First-principles data

Crystal	Symmetry	Functional	Result
intermetallic MgTiPt2	Fm-3m	r2SCAN meta-GGA	shear modulus 31 GPa; Young's modulus 89 GPa
Bi(TeO3)I	P2_1/c	r2SCAN+rVV10	shear modulus 16 GPa; Young's modulus 41 GPa
tetragonal scheelite bismuth vanadium tetraoxide	-	r2SCAN meta-GGA	shear modulus 47 GPa; Young's modulus 126 GPa
NbMo3	Fm-3m	r2SCAN+rVV10	shear modulus 109 GPa; Young's modulus 287 GPa
calcium titanium oxide (Ca3Ti5O12)	R-3c	r2SCAN+U	shear modulus 60 GPa; Young's modulus 154 GPa
titanium selenide (Ti2Se)	Pnnm	r2SCAN+rVV10	shear modulus 80 GPa; Young's modulus 202 GPa
intermetallic Li2HgTl	P4/mmm	r2SCAN+rVV10	shear modulus 19 GPa; Young's modulus 50 GPa
palladium antimonide (Pd2Sb)	Cmc2_1	r2SCAN meta-GGA	shear modulus 42 GPa; Young's modulus 114 GPa
CaNdAlO4	I4mm	r2SCAN meta-GGA	shear modulus 103 GPa; Young's modulus 258 GPa
orthorhombic TbVO3	-	r2SCAN+U	shear modulus 94 GPa
intermetallic Fe6Ga2Al	P-3m1	r2SCAN meta-GGA	shear modulus 44 GPa; Young's modulus 121 GPa
Hf2CO	R-3m	r2SCAN meta-GGA	shear modulus 124 GPa; Young's modulus 314 GPa
Ca2B6O11 (dicalcium hexaborate)	P2_1/c	r2SCAN meta-GGA	shear modulus 64 GPa; Young's modulus 157 GPa
Ta6W5Fe	Immm	r2SCAN meta-GGA	shear modulus 90 GPa; Young's modulus 240 GPa
intermetallic Nb3Fe8Al	P3m1	r2SCAN meta-GGA	shear modulus 87 GPa; Young's modulus 220 GPa
Hf2N	Pnnm	r2SCAN meta-GGA	shear modulus 119 GPa; Young's modulus 298 GPa